When gaseous Mo(CH2SiH2CH2SiH2N(CH3)2)(N(CH3)2)3 is calculated with PW6B95-D3(BJ)//ωB97X-D3(BJ), the spin-splitting energy E(S = 1) − E(S = 0) is 13.2 kJ/mol.

We ran PW6B95-D3(BJ)//ωB97X-D3(BJ) on gaseous Ni(NH2NH)Cp and found that its spin-splitting energy E(S = 1) − E(S = 0) is 15.2 kJ/mol.

We ran PBE0-D3(BJ)//ωB97X-D3(BJ) on gaseous CoH(OH)(CO)2(NO) (remark: spin-contaminated) and found that its spin-splitting energy E(S = 1) − E(S = 0) is 32.5 kJ/mol.

We ran ωB97M(2)//PBE0-D3(BJ) on gaseous [Mo(OMe)5]2 (remark: a ground state's spin is unsure) and found that its E(S = 1) − E(S = 0) is 0.1 kJ/mol.

We ran r²SCAN-D4//PBE0-D3(BJ) on gaseous Ni(iPr-fmd)2 (iPr-fmd: N,N'-diisopropylformamidinato) (remark: a ground state's spin is unsure) and found that its E(S = 1) − E(S = 0) is 18.7 kJ/mol.

When gaseous Ni(C2H5)Cp is calculated with ωB97M-V//ωB97X-D3(BJ), the spin-splitting energy E(S = 1) − E(S = 0) is 7.3 kJ/mol.

When gaseous LaCl is calculated with PBE0-D3(BJ) (remark: a ground state's spin is unsure), the E(S = 1) − E(S = 0) is -1.2 kJ/mol.

We ran r²SCAN-D4//PBE0-D3(BJ) on gaseous ScI (remark: a ground state's spin is unsure) and found that its E(S = 1) − E(S = 0) is -10.9 kJ/mol.

We ran ωB97M(2)//PBE0-D3(BJ) on gaseous Ni(dmap)2 (dmap: 1-dimethylamino-2-propoxo) (remark: a ground state's spin is unsure) and found that its E(S = 1) − E(S = 0) is 67.8 kJ/mol.

When gaseous Ni(SiH2Cl)(tmeda)Cl (tmeda: tetramethylethylenediamine) is calculated with PBE0-D3(BJ)//ωB97X-D3(BJ), the spin-splitting energy E(S = 1) − E(S = 0) is 8.2 kJ/mol.

We ran ωB97M(2)//PBE0-D3(BJ) on gaseous As(NMe2) (remark: a ground state's spin is unsure) and found that its E(S = 1) − E(S = 0) is 3.3 kJ/mol.

When gaseous Rh(C2H5)Cl2 is calculated with r²SCAN-D4//ωB97X-D3(BJ) (remark: a ground state's spin is unsure), the spin-splitting energy E(S = 1) − E(S = 0) is -4.9 kJ/mol.

We ran ωB97M-V//PBE0-D3(BJ) on gaseous Pd(C5Me5)2 (remark: a ground state's spin is unsure) and found that its E(S = 1) − E(S = 0) is 10.2 kJ/mol.

When gaseous RhHI2 is calculated with PBE0-D3(BJ) (remark: a ground state's spin is unsure), the E(S = 1) − E(S = 0) is 4.2 kJ/mol.

When gaseous WO2 is calculated with PBE0-D3(BJ)//ωB97X-D3(BJ) (remark: spin-contaminated), the spin-splitting energy E(S = 1) − E(S = 0) is 9.5 kJ/mol.

When gaseous PdBr2 is calculated with PBE0-D3(BJ) (remark: a ground state's spin is unsure), the E(S = 1) − E(S = 0) is 2.6 kJ/mol.